Calculated properties

According to r2SCAN+D3(BJ), orthorhombic WS₂ (space group Pmn2₁) has a formation energy of -0.82 eV per atom. When WS2 (P63/mmc) is measured, the formation enthalpy is -62 kcal/mol (298 K).

At the PBEsol level, AsP3 (space group P-1) (remark: doubtful: it includes the strain energy of another functional's geometry) shows a mixing energy relative to P and As in the Cmce structure of 23.88 meV per atom.

At the vdW-DF-C09 level, the (100) facet of tetragonal Hf₂PdCu₂ (space group P4/mbm) (3.4 Å thin film) shows a work function Φ of 3.90 eV.

According to PET-OMat-S (machine-learned potential), orthorhombic CaMn₂NP (space group Cmcm) has a lowest optical phonon frequency at Γ (imaginary shown as negative) of 166.0 cm^-1.